Calculated properties

Hf₃Co₂Ag₃ [P-62m, #189] by AM05 (remark: doubtful: it includes the strain energy of another functional's geometry) -> heat of formation -0.21 eV atom⁻¹
PtCu₆Tl [P-6m2, #187] by r²SCAN-L (remark: doubtful: it includes the strain energy of another functional's geometry) -> heat of formation 0.06 eV atom⁻¹
SrRh₂Se₆ [P-31m, #162] by MACE-MPA-0 (machine-learned potential) -> heat of formation -0.59 eV atom⁻¹
Sc4Pd3Au [Pm] by HSE06 -> heat of formation -0.98 eV atom⁻¹
MnRh₂WO₈ [P2/m, #10] by OFR2 (remark: doubtful: it includes the strain energy of another functional's geometry) -> heat of formation -1.53 eV atom⁻¹
La₄Zn₄InSn₃ [Pm, #6] by LDA (remark: doubtful: it includes the strain energy of another functional's geometry) -> heat of formation -0.55 eV atom⁻¹
As₂Te₃ [C2/m, #12] by RPA@r²SCAN (remark: doubtful: a label or description may not fit the structure that was computed) -> heat of formation 0.03 eV atom⁻¹; vs lab value: As2Te3 (monoclinic, C2/m): formation enthalpy -37.7 kJ/mol, or -0.0781 eV/atom (298.15 K)
Ir7Ag [Fm-3m] by PBEsol -> heat of formation 0.24 eV atom⁻¹
Mg2Hg2S3Se [R3m] by rSCAN (remark: doubtful: it includes the strain energy of another functional's geometry) -> heat of formation -0.91 eV atom⁻¹
La₂NiAl₄Ge₂ [I4/mmm, #139] by vdW-DF2 -> heat of formation -0.59 eV atom⁻¹
MgCoSn₂ [Cmcm, #63] by r2SCAN -> heat of formation -0.02 eV atom⁻¹
Na₂CaGe [Fm-3m, #225] by PET-OMAD-S (machine-learned potential) -> heat of formation -0.10 eV atom⁻¹